Computed values

Formula; Space group; Case; Method; Remark; Result
In2MoO4(TeO3)2; P21/c; Mo on Te's site, site 4e at 0.39 0.23 0.76; r2SCAN+rVV10 with HSE06 band edges; -; "(+/2+) defect level above the top of the valence band 2.18 eV; (+/2+) defect level below the bottom of the conduction band 1.74 eV; (0/+) defect level above the top of the valence band 2.70 eV; (0/+) defect level below the bottom of the conduction band 1.22 eV; (-/0) defect level above the top of the valence band 2.96 eV; (-/0) defect level below the bottom of the conduction band 0.96 eV"
KLaTe2; R-3m; Te interstitial; r2SCAN+rVV10 with HSE06 band edges; further charges may be stable; "zero-phonon transition energy for hole capture by the q = -2 defect 1.90 eV; Franck-Condon shift d_FC for capture of a hole by a center of charge -2 0.62 eV; mean phonon energy E_ph for capture of a hole by the -2 charge state 14 meV; lower bound to the Huang-Rhys S factor for hole capture at a centre in charge state -2 44.2; classical hole capture barrier (q = -2) 0.67 eV; emission peak energy for radiative hole capture in charge state -2 1.29 eV"
CsAuCl4 (caesium tetrachloroaurate); C2/c; (111) slab, top layer Cl, then Cl, Cl, Cl and Cs; r2SCAN+rVV10; -; calculated forbidden gap width at the crystal surface 2.00 eV
LaPdSiN (001); P4/nmm; top layer N, then La; DFT-r2SCAN; -; surface energy γ 1.2 J/m^2
InGaZnO4; P2/m; N on O's site next to a vacancy of O, an ordered alloy; DFT-r2SCAN; -; "metastable (2+/3+) defect level above the top of the valence band -0.82 eV; metastable (0/+) defect level above the top of the valence band 1.95 eV; metastable (-/0) defect level above the top of the valence band 1.83 eV"
PdSe (palladium monoselenide); P4_2/mbc; H interstitial, in the growth that favours it most; r2SCAN with HSE06 band edges; -; "E_f(q = +1, E_F = E_VBM) 0.00 eV; E_f(q = 0, E_F = E_VBM) 0.91 eV"
LaV3O9; P21/m; Cr on V's site, site 4f at 0.44 0.57 0.3; r2SCAN with HSE06 band edges; -; "zero-phonon energy for electron capture at a centre of charge +1 2.19 eV; lattice relaxation energy for electron capture by the +1 charge state 0.85 eV; average phonon energy for electron capture in charge state +1 76 meV; lower bound on the Huang–Rhys factor S for electron capture in charge state +1 11.2; classical activation energy for non-radiative electron capture by a centre of charge +1 0.53 eV; E_em (radiative e⁻ capture, initial charge +1) 1.34 eV"
La2O3 (lanthanum sesquioxide); P-3m1; vacancy-assisted diffusion of substitutional F on O sites, hexagonal, triply positive; DFT-HSE06; The guest and the vacancy have formal charges of one sign, so they may repel, and be kept together only by the definition; "migration barrier within the (0 0 1) plane 0.56 eV; energy of the highest saddle point for an impurity jump 0.46 eV"